Calculated properties

When monoclinic InAlGaBP$_4$ in #6 is calculated with MS0, the mixing energy relative to GaAl$_2$BP$_4$ and GaIn$_2$BP$_4$ in the Amm2 structure is 15.30 meV per atom.